4H-carborundum, Pt_i center, N↑ − N↓ equivalent to 1 μB at q = -1 and 0 μB at q = -2
functional: r²SCAN + one-dimensional multiphonon theory with HSE06 coupling
remark: such values missed their lab check badly, and real capture can be far faster
direct MPE electron capture cross section at room temperature (initial charge -1): 1.8e-18 cm²

InGaZnO4 (P2/m), Hf on In's site next to a vacancy of O, with its cations ordered, on the In site with 6 O neighbours at a mean 2.19 Å and the O site with 3 In + 1 Zn neighbours at a mean 2.12 Å, net spin 1 μB at charge +2 and 0 μB at charge +1, in a metastable form at charge +2
functional: HSE06 + one-dimensional multiphonon theory
remark: one charge is never the lowest (negative U); the pair isn't bound at some charges; one vibration describes it poorly; near or past the s-wave limit, so it only shows fast capture; such values missed their lab check badly, and real capture can be far faster
direct MPE electron capture cross section at room temperature (initial charge +2): 7.4e-12 cm²
direct MPE electron capture cross section at 150 K (initial charge +2): 1.6e-11 cm²
direct MPE electron capture cross section at 450 K (initial charge +2): 4.6e-12 cm²
nonradiative electron capture coefficient at room temperature, direct multiphonon emission, for a center initially in charge state +2: 0.00017 cm³/s
activation energy of the electron capture cross-section near 300 K, charge state +2: -0.03 eV